Simulation summary

Formula	Case	Theory	Result
Sn(C2H4NO2)(OH)4⁻ (aq)	octahedral, singlet, ligand bound by 1 amine N and 1 carboxyl O; ligand, in any protonation state: glycinate	ωB97M-V/SMD//B3LYP-D4 with no outer waters	HOMO eigenvalue -10.140 eV; LUMO level (possibly a diffuse orbital) 0.515 eV; continuum solvation energy -327.4 kJ mol⁻¹; total dipole moment (COM origin) 9.79 D
[Co(C3H4N2)(OH)(H2O)4]2+ cation in aqueous media	octahedral, singlet, ligand bound by 1 ring N, protonated at ring N; ligand, in any protonation state: imidazole	ωB97M-V/SMD//B3LYP-D4 with no outer waters	HOMO eigenvalue -9.572 eV; LUMO level (possibly a diffuse orbital) -0.448 eV; continuum solvation energy -870.3 kJ mol⁻¹; total dipole moment (COM origin) 3.41 D
[Ce(C2O4)2(H2O)5] in aqueous solution	capped square antiprismatic, singlet, ligand bound by 4 carboxyl O; ligand, in any protonation state: oxalate	ωB97M-V/SMD//B3LYP-D4 with no outer waters	HOMO eigenvalue -10.020 eV; LUMO level (possibly a diffuse orbital) -2.213 eV; continuum solvation energy -423.1 kJ mol⁻¹; net dipole moment 30.00 D
[SiO2(C6H5O3)(OH)]2- in aqueous media	tetrahedral, singlet, ligand bound by 1 phenolic O; ligand, in any protonation state: maltolate	ωB97M-V/SMD//B3LYP-D4 with no outer waters	HOMO eigenvalue -8.534 eV; LUMO level (possibly a diffuse orbital) 0.927 eV; continuum solvation energy -974.1 kJ mol⁻¹; total dipole moment (COM origin) 23.81 D
[RuO(SO4)(H2O)4] in aqueous solution	octahedral, triplet, ligand bound by 1 sulfuryl O; ligand, in any protonation state: sulfate	ωB97M-V/SMD//B3LYP-D4 with no outer waters	HOMO eigenvalue -9.454 eV; LUMO level (possibly a diffuse orbital) -0.548 eV; continuum solvation energy -298.6 kJ mol⁻¹; net dipole moment 23.64 D
aqueous [Ti(C6H5O3)(OH)(H2O)3]²⁺	distorted octahedral, singlet, ligand bound by 1 carbonyl O and 1 phenolic O; ligand, in any protonation state: maltolate	ωB97M-V/SMD//B3LYP-D4 with no outer waters	HOMO eigenvalue -9.444 eV; LUMO level (possibly a diffuse orbital) -0.878 eV; continuum solvation energy -794.2 kJ mol⁻¹; total dipole moment (COM origin) 10.66 D
aqueous species Zr(C2O4)(OH)(H2O)4⁺	pentagonal bipyramidal, singlet, ligand bound by 2 carboxyl O; ligand, in any protonation state: oxalate	ωB97M-V/SMD//B3LYP-D4 with no outer waters	HOMO eigenvalue -10.232 eV; LUMO level (possibly a diffuse orbital) 0.427 eV; continuum solvation energy -561.1 kJ mol⁻¹; total dipole moment (COM origin) 30.99 D
[Mn(C2H5NO2)(OH)(H2O)4]2+ cation in aqueous media	octahedral, quintet, ligand bound by 1 carboxyl O, protonated at amine N; ligand, in any protonation state: glycinate	ωB97M-V/SMD//B3LYP-D4 with no outer waters	HOMO eigenvalue -10.834 eV; LUMO level (possibly a diffuse orbital) -1.271 eV; continuum solvation energy -917.8 kJ mol⁻¹; total dipole moment (COM origin) 19.30 D
Sn(HPO4)(OH)(H2O)⁻ (aq)	distorted trigonal pyramidal, singlet, ligand bound by 1 phosphoryl O, protonated at phosphoryl O; ligand, in any protonation state: phosphate	ωB97M-V/SMD//B3LYP-D4 with no outer waters	HOMO eigenvalue -9.424 eV; LUMO level (possibly a diffuse orbital) 0.802 eV; continuum solvation energy -360.2 kJ mol⁻¹; total dipole moment (COM origin) 20.81 D
aqueous species Fe(C5H8NO4)(OH)(H2O)3⁺	octahedral, sextet, ligand bound by 1 amine N and 1 carboxyl O, protonated at carboxyl O; ligand, in any protonation state: L-glutamate	ωB97M-V/SMD//B3LYP-D4 with no outer waters	HOMO eigenvalue -9.905 eV; LUMO level (possibly a diffuse orbital) -0.993 eV; continuum solvation energy -374.5 kJ mol⁻¹; total dipole moment (COM origin) 11.33 D